First-principles data

## monoclinic In$_{3}$AlAs$_{4}$ in Pm, #6, Zn on the Al site (Zn$_{Al}$) (site 1 of 2), 1 in 4
PBEsol+U results
calculated gap between filled and empty levels: 0.000 eV

## tetragonal HfCuGe$_{2}$ in P4/nmm, #129
GGA-PBEsol results
volume: 16 Å³ per atom

## tetragonal Sc$_{9}$ZrIn$_{2}$ in P4/mmm, #123, Hf on the Sc site (Hf$_{Sc}$) (site 2 of 4), 11.1% Hf
mBEEF results
density of states within about 0.4 eV of the Fermi level: 1.216 states/eV per atom

## ZrTa2C in Cmmm
SevenNet-l3i5 (machine-learned potential) results
formation energy: -0.4 eV per atom

## Pt$_{2}$PdIn$_{4}$, (10$\bar{1}$1) surface slab, about 7 Å thick (on the ordered crystal's own axes), with Al for the outermost In
TM results
remark: doubtful
density of states within about 0.2 eV of the Fermi level: 0.365 states/eV per atom

## TaPt6Al in P4/mmm, neutral Al vacancy, 32-atom cell, from the pure elements
r²SCAN results
formation energy: 2.6 eV

## orthorhombic LaSO in Cmce, #64
HSE06@PBE results
calculated smallest direct gap: 3.145 eV

## tetragonal Mg$_{2}$PdH$_{4}$ in I4/mmm, #139
GGA-PBEsol results
remark: doubtful: it relaxed to a cell whose proportions differ from the given one's by over 8%
volume: 9 Å³ per atom

## orthorhombic W$_{4}$Ru$_{3}$Co in Fmmm, #69
LDA results
density of states within about 0.4 eV of the Fermi level: 0.905 states/eV per atom

## HfRhAs, (10-10) film, about 11 Å thick (on the ordered crystal's own axes), with Zr for the outermost Hf
TASK results
work function: 2.7 eV

## tetragonal RuRh$_{3}$ in I4/mmm, #139, (100) slab, 7.5 Å film
WC results
remark: doubtful: it includes the strain energy of another functional's geometry
surface energy: 2.9 J/m²

## orthorhombic AuHS in Aem2, #39, 2D sheet, 3 layers
vdW-DF3-opt2 results
ionization energy: 4.8 eV

## Y2Mo2O7 in Fd-3m, Ca substituting for Y, 1 in 8
r²SCAN+D3(BJ)-ATM results
density of states within about 0.4 eV of the Fermi level: 0.231 states/eV per atom
spin polarisation near the Fermi level: 99.94 %
net spin moment of the cell: 15 μB
largest spin moment on one atom: 1.288 μB

## tetragonal MgCdZn$_{2}$O$_{4}$ in P$\bar{4}$2m, #111, Bi on the Mg site (Bi$_{Mg}$), 1 in 4
PBEsol+D3 results
substitution energy: 4.5 eV

## monoclinic Ca$_{2}$Pd$_{6}$Ga in C2/m, #12, In on the Pd site (In$_{Pd}$) (11-fold site), 1 in 24
r²SCAN+SOC results
density of states within about 0.4 eV of the Fermi level: 0.326 states/eV per atom

## BaPt2As2 in I4/mmm, (100) surface, 4.5 Å film
LDA results
work function: 3.5 eV